r2SCAN+rVV10 gives W(CO)6 adsorbed on hydroxylated α-quartz SiO2(0001) with 9.7 geminal OH groups per nm² (molecular adsorbate, areal density 0.70 nm⁻²) a Q_Bader(adsorbate), net of -0.01 e and a vacuum energy level shift on adsorption of -0.07 eV.

r2SCAN + Landauer transport predicts that the N interstitial at the (110) twin boundary of MnP-type NiSi (areal solute density 1.47 atoms/nm²) (remark: this method missed its lab check on pure metals' clean boundaries) has an increase in resistance-area product over the clean boundary of 0.23 fΩ m², a resistance–area product (RA) of 1.40 fΩ m², an average electron reflection coefficient of 45.8 % and a Landauer G/A of 0.3280 ×10¹⁵ S/m².

r2SCAN+rVV10 predicts that the reaction O-H* + HfCp(OMe)3 → O-Hf(C5H5)(OMe)2* + MeOH (HfCp(OMe)3 = (cyclopentadienyl)trimethoxohafnium) on amorphous MoO3 with 4.1 OH per nm² (a model of molybdenum's native oxide) (1.46 nm² cell) (remark: this method missed its lab check on barriers; from a constrained structure, not a true saddle; one patch of a glass that a learned potential made) has a TS energy relative to separated reactants of -1.05 eV.

rev-vdW-DF2 gives N substituting for one Ir atom 0.7 Å beneath the stepped Ir(211) surface (optimized geometry has N off its nominal site) (remark: this method missed its lab check on pure metals; metastable, as the impurity lies over 1 eV lower away from the site) a reaction energy of N-for-Ir substitution by NH3 gas, with 3/2 H2(g) and solid Ir as by-products of 2.50 eV and a segregation energy E_seg with respect to the same type of site at a depth of 4.6 Å (negative if this site is favoured) of -2.02 eV.

ωB97X-D3(BJ) gives gaseous Mo(SiMe3)F5⁻ (doublet, in loosely held pieces, anion of: pentafluoro(trimethylsilyl)molybdenum) (remark: lacks the spin-orbit correction) an interatomic distance d(Mo-Si) of 4.709 Å and a shortest Mo–F distance of 1.899 Å.

DFT-r2SCAN predicts that an ordered alloy with Si substituting for 1 of 8 N atoms in aluminium nitride (P6_3mc, No. 186) (wurtzite phase, neutral Al8N7Si cell with P3m1 symmetry, sheared on the (10-10) plane in the [-12-10] direction, all other stresses relaxed to zero) (remark: not checked against measurements; earlier instabilities weren't tested) has a theoretical shear strength at the first true-stress peak of 12.9 GPa, a γ_eng at τ_peak of 27.4 % and a solute-induced relative change in the ideal shear strength (ISS) of the host of -35.1 %.

r2SCAN with semicore states gives a Zn atom (bonded to 4 O at 1.89 to 2.22 Å) in amorphous phase of InGaZnO4 (270 K/ps quench) (pristine, quenched model 5) (remark: such values missed their lab check; a learned potential made the glass) a nuclear quadrupole coupling constant C_Q of ⁶⁷Zn of 44.8 MHz.

B3LYP-D4/C-PCM predicts that the aqueous cleavage of the Ga-As bond of Ga(OH)2(H2O)-AsH2 (a cluster model of GaAs) by acid hydrolysis with H3O⁺ (4 further explicit waters, etchant at 1 mol/L, hydrolysis) (remark: this method missed its lab check; the metal has fewer neighbors than in many solids, so may react far more easily than its film; the metal may hold too few waters; ωB97M-V's barriers on metals are below measured ones) has a Gibbs energy change at 25 °C on going from the structure at the foot of the ωB97M-V barrier to the one at its top of 71.6 kJ/mol.

rev-vdW-DF2 gives SiCl3N(CH3)2 adsorbed at the (011) face of PtSi with Si termination (axis convention b < a < c) (remark: this method missed its lab check) a binding energy to the surface (negative if bound) of -0.90 eV and a formation energy, gas references CH4, NH3, SiH4, HCl and H2 of -1.99 eV.

LAK on r2SCAN geometries gives R3m-phase InGaZnO4 doped on the In site at Sb/(Sb + In) = 11.1 at.% (1.4×10²¹ Sb atoms/cm³) (gallium and zinc occupying different crystal layers, neutral dopant superlattice, r2SCAN cell parameters of the undoped host, SOC excluded) (remark: not checked against measurements) a calculated mean energy of the Sb s level in the gap (above the valence band edge) of 1.64 eV, a calculated bottom of the Sb s level in the gap (above the valence band edge) of 1.36 eV, a calculated top of the Sb s level in the gap (above the valence band edge) of 1.73 eV, a filling of the Sb s level in the gap of 100 % and a share on Sb of the Sb s level in the gap of 32 %.

DFT-r2SCAN predicts that an O atom (bonded to 3 In and 1 Ga; 3.70 Å from the defect) at interstitial H (charge +1; as a hydroxyl; nearest metals In at 2.5 Å, In at 2.6 Å, In at 2.8 Å, In at 2.9 Å and In at 2.9 Å) in amorphous In-Ga-Zn oxide (In:Ga:Zn = 10:1:1) (remark: such values missed their lab check; a learned potential made the glass; the structure isn't a minimum in HSE06; includes a lasting rearrangement of the glass) has a C_Q (e²qQ/h) of ¹⁷O of -3.68 MHz and an electric field gradient asymmetry parameter of 0.37.

LAK ΔSCF on r2SCAN geometries predicts that an O atom (neighbours Ga at 1.88 Å (which has 4 O), In at 2.06 Å (5 O), Ga at 2.17 Å (4 O); 2.84 Å from the defect) at an O vacancy holding one H (charge +1; as H on metal; the missing O was bonded to 1 In and 2 Ga; nearest metals Ga at 1.8 Å, Ga at 2.2 Å, In at 2.5 Å, Ga at 2.8 Å and In at 3.6 Å) in indium gallium oxide (amorphous, 1 In per 1 Ga) (remark: not checked against measurements; a learned potential made the glass; without the cell's charged background, about 0.2 eV higher per unit of positive charge) has an O 1s chemical shift in binding energy, referenced to the average of all O sites in the defect-free film of -0.22 eV.

B3LYP-D4/C-PCM with 12 explicit outer waters predicts that aqueous [Cr(OH)2(H2O)2] (square planar, quintet) has an average Cr–O(hydroxide) bond length of 2.026 Å, an average Cr–OH₂ bond length of 2.122 Å, a number of hydrogen bonds donated to outer-sphere water molecules of 5 and a number of solute–outer water hydrogen bonds with the solute as acceptor of 5.

rev-vdW-DF2 gives Sc(Me-amd) adsorbed on Sc/Si-terminated ScSi(010) (axes c < a < b) (Me-amd: N,N'-dimethylacetamidinate) (remark: the program warned about an electronic state) a length of the C–C bond in the adsorbed state of 1.50 Å.

rev-vdW-DF2 gives one Br atom replacing one Si atom 4.1 Å under the Si-terminated (10-12) face of NbSi2 a z(Br) − z(top atoms of clean surface) of -4.13 Å, a shift of Br from its lattice site of 0.03 Å, a d_min(Br–Nb) of 2.58 Å, a d_min(Br–Si) of 2.79 Å, a partial charge on Br from Bader analysis of -0.65 e and a maximum relaxation distance of any host atom of 0.27 Å.

r2SCAN+rVV10 gives one NH3 molecule in Si32P4O74 model of phosphosilicate glass with one phosphorus atom per eight silicon atoms (single-cell bottleneck in a ring containing 7 silicon, 2 phosphorus and 9 oxygen atoms, center-to-nearest-atom distance 2.32 Å in the pristine glass, closest approach 2.05 Å between H and O) (remark: the glass is a bond-switching model) a hop length d over the migration barrier of 3.8 Å, a maximum host-atom displacement between the endpoints of the migration step of 0.9 Å, a single-hop migration barrier from the shallower site (coarser settings) of 0.36 eV and a single-hop migration barrier from the deeper site (coarser settings) of 0.45 eV.

ωB97M-V//r2SCAN+rVV10 predicts that the etch reaction ZnF2(s) + Hhfac(g) → ZnF(hfac)(g) + HF(g) of bulk ZnF2 crystal (P42/mnm) (remark: only r2SCAN+rVV10 has a lab check's verdict) has an overall reaction energy per atom removed of 2.19 eV.

B2GP-PLYP-D3(BJ)//ωB97X-D3(BJ) gives the gas-phase dissociative ionization e⁻ + SbMe2(iPr) → SbMe(iPr) + CH3⁺ + 2 e⁻ (remark: not checked against measurements) a thermochemical threshold at 0 K of 12.25 eV.

rev-vdW-DF2 on r2SCAN+rVV10 geometries gives one H2 molecule in SiO2 glass with six Si atoms per OH group (represented by Si36O75H6) (at the limiting constriction of one model cell, a ring with 10 Si and 10 O, centered 1.65 Å from the closest atom of the gas-free glass, tightest contact H–H at 2.01 Å) (remark: not checked against measurements; the glass is a bond-switching model) an energy barrier for permeation from the gas phase to the highest saddle point on the most favourable path through the glass of 0.48 eV and a diffusion activation energy ED (maximum along the most favourable pathway through the glass, measured from the most stable site) of 0.61 eV.

B2GP-PLYP-D3(BJ)//ωB97X-D3(BJ) predicts that the gas-phase ion-pair formation e⁻ + nacnac → CH3NC(CH3)CHCCH3⁻ + NMe⁺ (rearranged) + e⁻ (parent molecule: the neutral radical of the N,N'-dimethyl-2,4-pentanediiminato ligand) (remark: not checked against measurements; spin-contaminated) has a thermochemical threshold at 0 K of 10.38 eV.

ωB97X-D3(BJ) gives gaseous Zr(NEt2)4 (name: tetrakis(diethylamido)zirconium) a shortest Zr–N bond length (central atom to ligand) of 2.051 Å, a longest centre–ligand distance r_max(Zr–N) of 2.064 Å, a θ_min(N–Zr–N) of 106 degrees and a largest N–Zr–N bond angle of 116 degrees.

rev-vdW-DF2//r2SCAN+rVV10 predicts that (cyclopentadienyl)tris(dimethylamido)hafnium adsorbed on a full inhibitor layer of butyl(dimethylamino)dimethylsilane (bound by SiMe2(nBu)(NMe2) + H* → SiC6H15* + C2H7N; 2.5 per nm²) on OH-terminated amorphous HfO2 (6.7 OH nm⁻²) (supercell area of 1.19 nm²) (remark: not checked against measurements; one patch of a glass that a learned potential made) has an E_ads of the molecule (negative = bound) of -0.70 eV.

RPBE//rev-vdW-DF2 gives the reaction CH3NCH* → CH3N* + CH* on Si-terminated HfSi(210) (axes b < c < a) an activation energy from the adsorbed reactant of 1.08 eV.

DFT-HSE06 gives wurtzite AlN with Cr on 25% of the cation sites (stress-free, one quasi-random Al36Cr12N48 cell, single domain) (remark: the same calculation in r2SCAN+rVV10 missed its lab check; uncertain, as one strain is very soft) a piezoelectric strain constant d33 of 16.0 pm/V, a piezoelectric strain constant d31 of -5.8 pm/V and a piezoelectric strain constant d15 of -0.2 pm/V.

DFT-HSE06 gives an O vacancy holding two H (charge +1; as unbonded H and H on metal; the missing O was bonded to 3 Ga; nearest metals Ga at 1.7 Å, Ga at 2.1 Å, Ga at 2.5 Å, Ga at 3.0 Å and Ga at 3.4 Å) in gallium zinc oxide (amorphous, 5 Ga per 1 Zn) (remark: not checked against measurements; a learned potential made the glass) an excess energy over the mean of the next higher and next lower charge states (positive means never the ground state) of 2.26 eV.

HSE06-D3(BJ)//r2SCAN+rVV10 gives the reaction HfCl4 → HfCl3* + Cl* (dissociative adsorption) on bare surface of amorphous Al2O3 (simulation cell of area 1.11 nm²) (remark: not checked against measurements; one patch of a glass that a learned potential made) an adsorption energy prior to reaction (negative values indicate binding) of -3.25 eV and a ΔE from reactants at infinite separation to product of -3.44 eV.

rev-vdW-DF2//r2SCAN+rVV10 predicts that the reaction AsH2C(CH3)3(g) → AsHC(CH3)3* + H* (dissociative adsorption) at the two atoms of the upper terrace's last dimer (bare Si and bare Si) on clean Si(001)-2x1, rebonded SB-stepped (surface supercell of 4.73 nm²) (remark: r2SCAN+rVV10 missed its lab check on barriers; a bare dimer is flat rather than buckled in some state; other bonds change too; the steps were kept buckled, though a level form with spins is lower in some methods) has an activation barrier from the adsorbed state of 0.75 eV.

r2SCAN-D4//ωB97X-D3(BJ) predicts that the gas-phase dissociation RhMe(CO)4 → RhMe(CO)3 + CO (remark: not checked against measurements) has a bond strength (BDE, 0 K) of 0.82 eV.

PBE0-D3(BJ) predicts that gaseous GeF4 has a Ge-L bond length (L bound through F) of 1.686 Å, an IAO partial charge of the central Ge atom of 2.05 e and a Q_Bader of the central Ge of 2.73 e.

r2SCAN-D4//ωB97X-D3(BJ) predicts that the gas-phase dissociative electron attachment e⁻ + NMe2Pr → (CH3)2NCH2CH2⁻ + CH3 (parent molecule: N,N-dimethylpropylamine) (remark: not checked against measurements) has a thermochemical threshold at 0 K of 3.31 eV.

DFT-r2SCAN predicts that Ge-doped, O-deficient polar orthorhombic Pca2_1 ZrO2 with Ge on 6.25% of cation sites and uncompensated vacancies on 1.56% of O sites (0 GPa, one Zr30Ge2O63 quasirandom supercell, spatially uniform +P to −P switching, cross-plane oxygen motion through Pbcm) (remark: the same calculation in r2SCAN+rVV10 missed its lab check; real films switch at far lower fields) has an intrinsic coercive field for forward switching, from the steepest slope of the energy path of 14.9 MV/cm and an intrinsic switching field from the maximum slope of the energy path, backward of 15.6 MV/cm.

harmonic transition-state theory on optB88-vdW//rev-vdW-DF2 gives Mo(CH2CHCH2)_ads → Mo_ads + CH2CHCH2_ads on molybdenum (321) (remark: the same calculation in rev-vdW-DF2 missed its lab check on barriers; the barrier may be too low, as DFT didn't follow the whole path) a log10 of the forward rate constant in s⁻¹ at 200 °C of 6.6, a log10 of the forward rate constant in s⁻¹ at 300 °C of 7.7, a log10 of the forward rate constant in s⁻¹ at 400 °C of 8.6 and a lg(k_rev/s⁻¹) at 300 °C, site-normalised, unit coverages of 6.8.